Calculations on BaLaPt (space group P-3m1, no. 164) with r2SCAN+rVV10 yield a Pt 5d PDOS per atom integrated over occupied states of 9.0 and a Pt 5d-band center vs. EF (occupied states) of -3.61 eV.
Calculations on Li2Ag2Cl5 (space group Ima2, no. 46) with r2SCAN meta-GGA yield an Ag 4d PDOS per atom integrated over occupied states of 9.7, an Ag 4d-band center vs. EF (occupied states) of -2.41 eV, a Cl 3p PDOS per atom integrated over occupied states of 5.6 and a Cl 3p-band center vs. EF (occupied states) of -2.37 eV.
Calculations on Y3FeC4 (space group Immm, no. 71) with r2SCAN meta-GGA yield an Y 4d PDOS per atom integrated over occupied states of 2.0, an Y 4d-band center vs. EF (occupied states) of -3.16 eV, a Fe 3d PDOS per atom integrated over occupied states of 6.5, a Fe 3d-band center vs. EF (occupied states) of -3.07 eV, a C 2p PDOS per atom integrated over occupied states of 3.3 and a C 2p-band center vs. EF (occupied states) of -4.30 eV.
Calculations on ScNiSi3 (space group Cmmm) with r2SCAN meta-GGA yield a Sc 3d PDOS per atom integrated over occupied states of 2.0, a Sc 3d-band center vs. EF (occupied states) of -2.36 eV, a Ni 3d PDOS per atom integrated over occupied states of 8.9, a Ni 3d-band center vs. EF (occupied states) of -3.19 eV, a Si 3p PDOS per atom integrated over occupied states of 2.9 and a Si 3p-band center vs. EF (occupied states) of -4.21 eV.
With r2SCAN meta-GGA, we obtain for Pt9AgGa2 (space group P4/mmm, no. 123) a Pt 5d PDOS per atom integrated over occupied states of 9.0, a Pt 5d-band center vs. EF (occupied states) of -3.33 eV, an Ag 4d PDOS per atom integrated over occupied states of 9.8, an Ag 4d-band center vs. EF (occupied states) of -4.44 eV, a Ga 4s PDOS per atom integrated over occupied states of 1.2 and a Ga 4s-band center vs. EF (occupied states) of -7.20 eV.
With r2SCAN+U, we obtain for vanadium(IV) sulfate (V(SO4)2) (space group P1, no. 1) a V 3d PDOS per atom integrated over occupied states of 2.9, a V 3d-band center vs. VBM (occupied states) of -3.71 eV, a S 3p PDOS per atom integrated over occupied states of 1.2, a S 3p-band center vs. VBM (occupied states) of -6.91 eV, an O 2p PDOS per atom integrated over occupied states of 4.8 and an O 2p-band center vs. VBM (occupied states) of -3.79 eV.
With r2SCAN+U, we obtain for AgCr3O9 (space group C2221) an Ag 4d PDOS per atom integrated over occupied states of 9.7, an Ag 4d-band center vs. EF (occupied states) of -2.44 eV, a Cr 3d PDOS per atom integrated over occupied states of 3.9, a Cr 3d-band center vs. EF (occupied states) of -5.24 eV, an O 2p PDOS per atom integrated over occupied states of 4.6 and an O 2p-band center vs. EF (occupied states) of -4.20 eV.
Calculations on Rb5AuSb2 (space group R-3m, no. 166) with r2SCAN+rVV10 yield a Sb 5p PDOS per atom integrated over occupied states of 4.6 and a Sb 5p-band center vs. VBM (occupied states) of -0.88 eV.